r2SCAN+U gives Ca2CrF8 (P-1) a rigidity modulus of 27.6 GPa, a Young's modulus (Y) of 73.7 GPa, a transverse contraction ratio of 0.33, a mass per unit volume of 3.31 g/cm3, a bulk modulus of 73.1 GPa and a universal elastic anisotropy index of 7.1. r2SCAN shifted to the HSE06 gap predicts that LaYSb2O8 (I-4) has a direct absorption onset at α = 1 μm⁻¹ of 4.47 eV, a calculated energy difference ΔE (absorption onset minus band gap) of 0.01 eV, a direct absorption onset at α = 10 μm⁻¹ of 5.03 eV, a direct-transition absorption coefficient α(589 nm) of 0.00 per μm and a limiting efficiency of a 0.5-micrometre-thick solar cell based on the direct absorption spectrum of 0.0 %. r2SCAN+rVV10 predicts that InBi2 (I4/mmm) has a plasma frequency of 6.83 eV, an rms Fermi velocity ⟨v_F²⟩^(1/2) of 11.4 ×10⁵ m/s, a ρλ of 12.5 ×10⁻¹⁶ Ω m², a minimum plasma frequency of 3.76 eV, a plasma frequency along the direction where it is highest of 7.93 eV and a ρ × λ (best axis) of 9.42 ×10⁻¹⁶ Ω m². r2SCAN meta-GGA predicts that LaAu (Pnma) has a density of states at the Fermi energy of 0.72 per eV per atom. r2SCAN meta-GGA predicts that Mg8IrBi2 (C2/m) has a 5d orbital population per Ir atom (occupied states) of 8.8, a band center ε_5d − EF of occupied Ir states of -2.69 eV, a 6s orbital population per Bi atom (occupied states) of 1.9, a band center ε_6s − EF of occupied Bi states of -11.76 eV, a 6p orbital population per Bi atom (occupied states) of 4.8 and a band center ε_6p − EF of occupied Bi states of -3.33 eV. r2SCAN+rVV10 gives BiGa2Se4 (P4/nnc) an average Bader charge of Bi of 0.84 e, an average Bader charge of Ga of 1.07 e and an average Bader charge of Se of -0.75 e. r2SCAN+U+rVV10 gives RbTlMnBr4 (P21/m) a ΔE to next VB (same spin) of 0.00 eV. r2SCAN meta-GGA gives Zr4C2BiP (P-6m2) an enthalpy of formation of -1.00 eV atom⁻¹.